Cd3Cu (P4/mmm)
functional: PET-OMAD-S (machine-learned potential)
remark: without LO-TO splitting
highest phonon wavenumber at q = 0 (without LO–TO splitting): 164 1/cm